First-principles data

W (110), bare, reaction [C5H14NSi]* + SiH2I2 → I* + [C5H14NSi]SiH2I* at a full inhibitor layer of (dimethylamino)trimethylsilane (bound by SiMe3(NMe2) → SiC5H14N* + ½ H2; 2.0 per nm²), 1.48 nm² of surface per supercell by r2SCAN+rVV10 (remark: not checked against measurements) → energy of the transition state with respect to the separated reactants 0.19 eV, reaction barrier from the adsorbed state 0.61 eV
Ru (0001), bare, reaction Ru(tmm)(CO)3 → Ru(tmm)(CO)3* (between the inhibitors; Ru(tmm)(CO)3 = tricarbonyl(trimethylenemethane)ruthenium) at a full inhibitor layer of butylamine (bound by BuNH2 → C4H10N* + ½ H2; 2.5 per nm²), 1.57 nm² of surface per supercell by r2SCAN+rVV10 (remark: not checked against measurements; the inhibitors move aside, over an unknown barrier; the top may be a constrained point on the way into the layer) → energy of the transition state with respect to the separated reactants 0.29 eV, reaction barrier from the adsorbed state 0.93 eV
amorphous Si3N4 film surface with NH2 and NH site densities of 4.3 and 4.3 nm⁻², respectively, reaction [C2H3O2]* + Hf(NO3)4 → NO3* + [C2H3O2]Hf(NO3)3 at a full inhibitor layer of acetic acid (bound by AcOH + NH2* → C2H3O2* + NH3; 4.3 per nm²), 1.16 nm² of surface per supercell by r2SCAN+rVV10 (remark: not checked against measurements; from a constrained structure, not a true saddle; its edge-sharing tetrahedra may be unusually reactive; one patch of a glass that a learned potential made; the slab has a lower form) → energy of the transition state with respect to the separated reactants 1.36 eV, reaction barrier from the adsorbed state 2.71 eV
amorphous HfO2 with 6.7 OH/nm², reaction O-H* + Ru(EtCp)2 → O-Ru(EtCp)* + EtCpH (Ru(EtCp)2 = bis(ethylcyclopentadienyl)ruthenium) at a full inhibitor layer of trimethoxy(propyl)silane (bound by Si(nPr)(OMe)3 + H* → SiC5H13O2* + CH4O; 2.5 per nm²), 1.19 nm² of surface per supercell by ωB97M-V//r2SCAN+rVV10 (remark: not checked against measurements; from a constrained structure, not a true saddle; one patch of a glass that a learned potential made) → energy of the transition state with respect to the separated reactants 3.90 eV, reaction barrier from the adsorbed state 4.78 eV, inhibitor-induced shift in transition-state energy (inhibited minus uninhibited surface, each at its best site) 2.99 eV
amorphous SiO2 with 4.1 OH/nm², reaction [C2H3O2]* + Ta(NMe2)5 → NMe2* + [C2H3O2]Ta(NMe2)4 (Ta(NMe2)5 = pentakis(dimethylamido)tantalum) at a full inhibitor layer of acetic acid (bound by AcOH + OH* → C2H3O2* + H2O; 3.4 per nm²), less one molecule per cell,, 1.45 nm² of surface per supercell by rev-vdW-DF2//r2SCAN+rVV10 (remark: not checked against measurements; an unconfirmed saddle; one patch of a glass that a learned potential made; the slab has a lower form) → energy of the transition state with respect to the separated reactants 0.75 eV, reaction barrier from the adsorbed state 1.47 eV
Cu (111), bare, reaction [C8H17S]* + HfCl4 → Cl* + [C8H17S]HfCl3 at a full inhibitor layer of 1-octanethiol (bound by OctSH → C8H17S* + ½ H2; 6.1 per nm²), less one molecule per cell,, 1.48 nm² of surface per supercell by rev-vdW-DF2//r2SCAN+rVV10 (remark: not checked against measurements; from a constrained structure, not a true saddle; the products lie above the transition state; the top may be a constrained point on the way into the layer) → energy of the transition state with respect to the separated reactants 1.06 eV